Simulation summary

ωB97X-D3(BJ) predicts that gaseous Ni(allyl)(hfac) (name: (allyl)(hexafluoroacetylacetonato)nickel) has a Hirshfeld charge on Ni of 0.17 e, a total Hirshfeld charge of the allyl fragment of 0.12 e and a total Hirshfeld charge on the hfac ligand of -0.29 e.